gaseous GaCl2(OCH2CF3), name: dichloro(2,2,2-trifluoroethoxo)gallium by binary-encounter-Bethe (BEB) theory on G0W0 levels//ωB97X-D3(BJ) (remark: this method missed its lab check) => peak electron-impact total ionization cross section (TICS) 17.4 Å²
theta-Al2O3 (C2/m), Mg on Al's site next to Mg on Al's site, charge 0, spin 1, on the Al site with 6 O at a mean 1.93 Å and the Al site with 6 O at a mean 1.93 Å, about Ci symmetry, nucleus: Mg with 6 O at 1.96 to 2.13 Å, part of the defect, 2.13 Å from the atom with the most spin, mean of 2 alike by r2SCAN on HSE06 geometries => integrated spin magnetization in the atom's Voronoi volume -0.004 electrons
polar orthorhombic (Pca21) Hf0.5Zr0.5O2 with Lu on 6.25% of the cation sites and compensating vacancies on 1.56% of the O sites, (001) film at +2% biaxial strain, one quasi-random Hf15Zr15Lu2O63 cell, uniform polarization reversal with the polar and spacer layers swapping roles by LDA (remark: not checked against measurements) => ferroelectric switching barrier 22.6 meV per formula unit, energy of the polarization-reversed state with respect to the starting state, for a fixed dopant arrangement 9.3 meV per formula unit, Ps along c (ΔP/2) 46.4 μC/cm²
hexagonal lanthanum oxide (P-3m1, No. 164), (Hf_La–Si_La) defect complex, charge +2, atom: O with 1 Si at 1.68 Å, 1 Hf at 2.17 Å and 2 La at 2.55 Å, 1.7 Å from the defect by r2SCAN ΔSCF (remark: such values missed their lab check) => O 1s core-level shift relative to the same site in the perfect crystal 1.68 eV, O 1s core-level binding energy shift relative to the average over O sites in the perfect crystal 1.81 eV, initial-state term of ΔEB(O 1s) (defective minus perfect crystal, same site) 0.97 eV, core-hole screening component of the oxygen 1s XPS chemical shift vs. the same crystallographic site in the defect-free crystal 0.71 eV
α-cristobalite SiO2 (101) slab, NH2 coverage 4.9 nm⁻², etch step (*O)3Si(NH2) + HCl(g) → (*O)3SiCl + NH3(g) (HCl replacing NH2), supercell cross-section 1.63 nm² by transition-state theory on RPBE//r2SCAN+rVV10 (remark: r2SCAN+rVV10 missed its lab check on barriers; a higher saddle may lie on the way; a lower path may exist; the saddle covers only a later part of the step; the surface is metastable, as it has a lower form) => log10 of the forward rate per vacant site (s⁻¹) from the gas at a reactant partial pressure of 1 Torr and 25 °C -16.4, log10 of the forward rate per vacant site (s⁻¹) from the gas at a reactant partial pressure of 1 Torr and 250 °C -8.2, log10 of the forward rate per vacant site (s⁻¹) from the gas at a reactant partial pressure of 1 Torr and 600 °C -3.8
MnCl2 (bulk) (R-3m), etch reaction MnCl2(s) + HNMe2(g) → MnCl(NMe2)(g) + HCl(g) by rev-vdW-DF2//r2SCAN+rVV10 (remark: only r2SCAN+rVV10 has a lab check's verdict) => overall reaction energy per atom removed 3.03 eV
c-silicon, (Au_Si–Mn_i) defect complex, charge 0, spin 2, about Cs symmetry, nucleus: Au with 4 Si at 2.33 to 2.47 Å and 1 Mn at 2.54 Å, part of the defect, 2.54 Å from the atom with the most spin by DD-PBE0 on HSE06 geometries (remark: sensitive to the k-mesh) => integrated spin magnetization in the atom's Voronoi volume -0.071 electrons
sphalerite-type AlN with In and La occupying 12.5% and 12.5% of the cation sublattice, respectively, fully relaxed, single Al36In6La6N48 SQS by r2SCAN+rVV10 => crystal volume per cation-sublattice site 24.09 Å³
a-InGaZnO4 dosed with 6.0 HCl per nm², starting from the bare surface, recoil ejection of Cl from the surface, Cl recoil perpendicular to and away from the surface, site 0.59 Å below the outermost atom, 1 Cl–Zn surface bond, cell area 1.16 nm², 0 K by r2SCAN (remark: a learned potential made the glass) => length of the Cl-Zn bond anchoring it to the surface prior to recoil 2.24 Å, pre-kick Bader charge of the kicked Cl -0.64 e, pre-recoil average Bader net charge of the zinc atoms bonded to it 1.19 e
rutile titanium dioxide (P42/mnm, No. 136), point defect Os_Ti, net spin moment: 2 μB for charge +2, 3 μB for charge +1 by HISS (remark: the carrier changes its orbital on the way; depends on the cell's size; the host also self-traps holes; from an extrapolated curve; such barriers missed their lab check, and real ones can be far lower) => classical h⁺ capture barrier (CCD curve crossing, q_initial = +1) 0.07 eV
the reaction CHCHCCHCHCHO* → CHCHCCHCHCO* + H* on Rh(100) by RPBE//rev-vdW-DF2 (remark: not checked against measurements) => reaction energy for separately adsorbed reactants and products -0.48 eV
amorphous In-Ga-Zn oxide (In:Ga:Zn = 3:1:1), In atom (with a share of the trapped electrons; neighbours O at 2.10, 2.13, 2.21 and 2.22 Å; nearest metal Zn at 3.00 Å; 1.62 Å from the defect) at an O vacancy (charge 0; the missing O was bonded to 2 In and 2 Zn; nearest metals In at 1.6 Å, In at 1.8 Å, Zn at 2.3 Å, Zn at 2.5 Å and Zn at 3.2 Å) by r2SCAN (remark: a learned potential made the glass; includes a lasting rearrangement of the glass) => sphere-projected s population difference for the same atom (defective minus defect-free) 0.10
the reaction Al(CH3)3* → Al(CH3)2* + CH3* on Al-terminated γ-TiAl(110) precovered with 17.5 Al per nm², 1.37 nm² cell by rev-vdW-DF2 (remark: this method missed its lab check on clean surfaces' barriers) => Ea,app (from the gas-phase reactant) -0.79 eV, transition-state energy relative to that on the clean surface, both referenced to the gas phase 0.17 eV
amorphous indium gallium zinc oxide with an atomic ratio of In:Ga:Zn = 2:1:3, O atom (bonded to 3 Zn; 3.04 Å from the defect) at interstitial H (charge -1; as a hydroxyl; nearest metals Zn at 2.1 Å, Zn at 2.3 Å, Zn at 2.4 Å, In at 2.5 Å and In at 2.7 Å) by r2SCAN (remark: such values missed their lab check; a learned potential made the glass; the structure isn't a minimum in HSE06; metals trap two of the electrons, and in HSE06 such forms are almost never as stable as charge +1; includes a lasting rearrangement of the glass) => nuclear quadrupole coupling constant C_Q of ¹⁷O 4.73 MHz, quadrupole asymmetry parameter η 0.48
a shorted capacitor of polar (Pca21) Hf0.5Zr0.5O2 (001) between O-ended IrO2(100) electrodes, 10 cation planes thick, ordered alloy, rutile IrO2 strained to fit the film, abrupt single-domain model, polarization counted from cubic fluorite by r2SCAN+rVV10 (remark: the same calculation in HSE06 missed its lab check; the film became distorted at an interface) => n-type SBH (polarization away from the interface) 3.68 eV, electron barrier Φe at the interface with positive bound polarization charge 1.62 eV, p-type SBH (polarization away from the interface) 0.91 eV, p-type Schottky barrier with polarisation pointing towards the interface 2.97 eV
isolated W atom dissolved in borosilicate glass (B/Si = 4/15), +3 charge state, Fermi level at the middle of the gap, averaged over supercells using the most stable site in each by DD-PBE0 on r2SCAN geometries (remark: not checked against measurements; the glass is a bond-switching model) => E_sol vs. isolated W atom 0.75 eV
clean TiN(100) surface, I atom (in H2ISi; bonded to Si, and to Ti of the surface) of the adsorbed product of the step SiH2I2 → SiH2I* + I*, adsorbate coverage of 0.86 per nm² by r2SCAN on r2SCAN+rVV10 geometries (remark: the program warned about the relaxation's electronic state; the product may have lower forms) => ground-state QTAIM charge of I -0.56 e, atoms-in-molecules (AIM) charge on I with the core vacancy present and its charge counted 0.00 e, gain in QTAIM electron population of the adsorbate due to the core hole (exaggerates the charge transfer) 0.55
clean (110) surface of InAs, neutral Zn atom on In's site, periodic surface cell, 1.57 nm² by r2SCAN+rVV10 => Bader charge of Zn in the top atomic layer 0.52 e, q(Zn) from Bader partitioning, layer 2 0.56 e, q(Zn) from Bader partitioning, layer 3 0.59 e, net atomic charge of Zn from Bader analysis, fourth atomic layer 0.60 e, Bader charge of Zn in the fifth subsurface layer 0.60 e
monoclinic hafnium oxide, (W_Hf–Y_Hf) defect complex, lowest-energy structure taken separately for each charge by HSE06 (remark: the supercell may bias an open shell's anisotropy; not checked against measurements) => rate of change of formation energy with (001) in-plane biaxial tensile strain at charge 0 -29 meV/%, strain coefficient of the formation energy for uniaxial stress along [100], tension positive, charge state q = 0 -14 meV/%
baddeleyite (zirconia), point defect Ir_Zr, charge 0, spin 1/2, about C1 symmetry, nucleus: Zr with 7 O at 2.06 to 2.32 Å, 3.36 Å from the atom with the most spin by PBEsol on HSE06 geometries => integrated spin magnetization in the atom's Voronoi volume 0.002 electrons
AlN(10-10), with one NH2 on each top Al and one H on each top N, band of the N-H stretch of hydrogen-bonded NH bonded to three Al (one mode per cell) at the reacting site before the step N-H* + N-Hf(NH2)3* → (N)2Hf(NH2)2* + NH3 (earlier: HfCl4 binds at N-H and loses Cl as HCl, then NH3 replaces the grafted group's Cl with NH2, releasing HCl (three times)), 0.9 nm² cell by r2SCAN+rVV10 (remark: not checked against measurements) => infrared intensity I⊥ (per cell, field perpendicular to the surface plane) 22 km/mol
CH3CO adsorbed on Al/Cu-terminated η2-CuAl(001) (axes b < c < a) by optB88-vdW//rev-vdW-DF2 (remark: the same calculation in rev-vdW-DF2 missed its lab check) => formation energy w.r.t. CH4(g) + H2O(g) + H2(g) 1.09 eV
Si–Cl bond scission by OH⁻(aq) in the Si(SiH3)3–Cl cluster representing a halogen-etched Si surface, +1 explicit H2O, [etchant] = 1 M, direct attack, no adduct formed by LC-ωPBE-D3(BJ)/SMD//B3LYP-D4 (remark: this method missed its lab check; rough, as its top isn't a saddle; with so few waters the barrier may be far off) => Gibbs energy of activation at 25 °C taken as the largest increase from the reactants or any preceding minimum 32.1 kJ/mol, base-10 logarithm of the per-bond Eyring rate in s⁻¹ at 25 °C and an etchant concentration of 1 mol L⁻¹ 7.2
La-substituted Ta site in an a-Ta2O5 stack with TiN(001) electrodes on both sides and 5.2 more O per square nanometre, d = 2.9 Å from the electrode's outermost plane, interface 1, 1 N + 6 O coordination, 8.6×10¹³ cm^-2 by LAK (remark: one site in one model) => electrons donated by the defect to the electrode (Bader) -0.55, Bader effective charge of the La atom (negative = electrons gained) 2.23 e
O vacancy near the Al2O3/Ga-terminated GaAs(001) interface, 1.3 Å into the amorphous Al2O3 from interface 2, the lower cation-terminated (001) face of GaAs against Al2O3, at a site bonded to 2 Al + 1 Ga, Fermi level at the VBM of GaAs, against O2 molecules by r2SCAN (remark: one site in one model; not checked against measurements) => defect formation energy in charge state +1 4.07 eV, defect formation energy in charge state 0 4.59 eV
otherwise clean germanium(001)-2×1, strained by +1.5% in-plane, reaction GeH3* → GeH2* + H* (decomposition of an adsorbed fragment; the group's H moves to a surface Ge atom that is two bonds from its site, and its Ge atom bonds to a surface Ge atom that is two bonds from its site) at the two atoms of one dimer (Ge-GeH3 and Ge-H), periodic surface cell, 2.64 nm² by r2SCAN+rVV10 (remark: a state with two lone dangling bonds may have a lower, spin-polarized form) => H-Ge bond length of the newly formed bond in the product 1.54 Å, length of the newly formed Ge-Ge bond in the product 2.53 Å
wurtzite CdSe (P63mc) with Al on 1.39% of the Cd sites (2.4×10²⁰ cm⁻³), periodic array of neutral dopants, at the undoped r2SCAN+rVV10 lattice, no spin-orbit coupling by LAK on r2SCAN geometries (remark: not checked against measurements) => number of free electrons per dopant atom 1
the reaction MoCp2* + H* → Mo(Cp)* + CpH* on Si-terminated hexagonal MoSi2(10-11) by harmonic transition-state theory on r2SCAN+rVV10//rev-vdW-DF2 (remark: the same calculation in rev-vdW-DF2 missed its lab check on barriers; the path may rise further; only an estimate, as no saddle converged) => log10 of the reverse rate coefficient in s⁻¹ per surface site at 300 °C, for unit coverages of the reacting species -2.3
cubic ZnS (F-43m) with Br/(Br+S) = 6.25% (1.6×10²¹ cm⁻³), periodic dopants in charge state q = 0, undoped lattice parameters from r2SCAN by r2SCAN (remark: not checked against measurements; rough, as the carriers share unlike valleys) => mean lattice strain Δa/a on cell relaxation 0.886 %, linear lattice dilation per unit dopant density 5.55 Å³, theoretical bandgap variation arising from impurity-induced lattice strain alone -0.123 eV
bare (110)-oriented Mo, band of the Mo-N stretch of N bonded to two C and two Mo (mixed with the skeletal bend at N bonded to two C and two Mo; one mode per cell) at the reacting site after the step NMe2* → MeN=CH2* + H* (earlier: NMe2 is adsorbed alone), supercell cross-section 1.1 nm² by rev-vdW-DF2 (remark: not checked against measurements; the product may have lower forms) => infrared intensity I⊥ (per cell, field perpendicular to the surface plane) 0.1 km/mol
Ga on Si's site near the interface of Si3N4 on the polar faces of Al0.25Ga0.75N, 0.8 Å into the amorphous Si3N4 from interface 2, the N face, (000-1), of Al0.25Ga0.75N against Si3N4, at a site bonded to 4 N, Fermi level at the VBM of Al0.25Ga0.75N, against α-Ga and Si by HSE06 (remark: one site in one model; a hybrid's energy for a metal is a doubtful reference; not checked against measurements) => defect formation energy in charge state 0 3.47 eV, defect formation energy in charge state -1 4.49 eV
gas-phase dissociative ionization e⁻ + NbO(OH)(OiPr)2 → NbO(OH)(OiPr) + OiPr⁺ (rearranged) + 2 e⁻ by PBE0-D3(BJ)//ωB97X-D3(BJ) (remark: not checked against measurements) => thermochemical threshold at 0 K 10.25 eV